First-principles data

TiZnO2Cl2 (Pmm2), isolated sheet, 1 ML by MACE-MPA-0+D3(BJ) (machine-learned potential) => cleavage energy 0.18 J/m²
WSSe (P-3m1), isolated sheet, N = 5 layers by PET-MAD-S 1.6+D3(BJ) (machine-learned potential) => cleavage energy 0.48 J/m²
BiSbSeTe2 (R3m), sheet, 3 layers by PBE+D3(BJ) => cleavage energy 0.45 J/m²
ScPd5I2 (I4/mmm), sheet, 2 layers by LDA => cleavage energy 0.34 J/m²